Computed values

| crystal | symmetry | functional | remark | result |
|---|---|---|---|---|
| KAuCl2 | P63/mmc | r2SCAN | doubtful | hole mass (harmonic mean over directions) 2.328 m_e |
| rubidium radium oxide Rb2Ra2O3 | C2/m | PBEsol | doubtful | hole mass (harmonic mean over directions) 1.910 m_e |
| scandium orthophosphate (ScPO4) | Cmmm | r2SCAN | - | hole mass (harmonic mean over directions) 1.919 m_e |
| Mg3CdHgSeTe4 | Cm | r2SCAN | - | hole mass (harmonic mean over directions) 0.358 m_e; highest zone-centre vibration of the computed cell 281.4 cm⁻¹; energy of mixing from Cd4HgSeTe4 and Mg4HgSeTe4 in the Imm2 structure -3.387 meV/atom |
| cadmium mercury zinc selenide CdHgZnSe3 | Cm | r2SCAN+D3(BJ) | - | hole mass (harmonic mean over directions) 0.155 m_e |
| Al1 Cs1 H1 Sb1 | R3m | AK13 | doubtful | hole mass (harmonic mean over directions) 0.322 m_e |
| Ag1 Au2 Br1 Se3 Te1 | Cm | SCAN | - | hole mass (harmonic mean over directions) 0.734 m_e |
| N1 O2 Sr1 Ta1 | P4mm | PBEsol | - | hole mass (harmonic mean over directions) 0.482 m_e; shear modulus (Hill average) 89.97 GPa; Young's modulus (Hill average) 226.3 GPa; elastic constant C11 376.9 GPa; elastic constant C12 99.94 GPa |
| B1 O4 Ta1 | F-43m | HSEsol | doubtful | hole mass (harmonic mean over directions) 1.802 m_e |
| CuBSSe | Cc | TASK | - | hole mass (harmonic mean over directions) 0.399 m_e |
| ZnCd4S4Te | I-4 | rSCAN | - | hole mass (harmonic mean over directions) 0.345 m_e |
| ordered Al0.25Ga0.75Se | C2 | r2SCAN+D4 | doubtful | hole mass (harmonic mean over directions) 0.626 m_e |
| Ba2 Pb1 S3 Sr1 Te1 | Pm | vdW-DF-cx | doubtful | hole mass (harmonic mean over directions) 0.576 m_e |
| Ag1 Li1 Mg1 Se3 Si1 Te1 | P1 | r2SCAN | - | hole mass (harmonic mean over directions) 0.945 m_e |
| strontium bismuth niobium oxide Sr2BiNbO6 | C2/m | r2SCAN | - | hole mass (harmonic mean over directions) 0.458 m_e |
| ordered FrRb3Te1.5Se0.5 | Fmm2 | HSE06 | - | hole mass (harmonic mean over directions) 1.827 m_e; energy of mixing from FrRb3Te2 and FrRb3Se2 in the P-4m2 structure 4.473 meV/atom |